## Si dangling bond (Si₂Ge back-bonds) near the interface of SiO2 with Si0.5Ge0.5(001) strained to the Si lattice, depth in Si0.5Ge0.5 = 0.8 Å, relative to interface 2
DFT (r2SCAN) results
remark: one site in one model; the same calculation in HSE06 failed its lab check on Si and SiC
E(0/-1) − E_V, with E_V of Si0.5Ge0.5: 0.20 eV

## interstitial H near the interface of fully strained Si0.5Ge0.5 on Si(001), 0.0 Å into the Si from interface 1, bonded to 1 Ge + 1 Si at charge +1, bonded to 1 Si at charge -1
TASK results
remark: one site in one model; the same calculation in HSE06 missed its lab check
E(+1/-1) − E_V, with E_V of Si0.5Ge0.5: 0.13 eV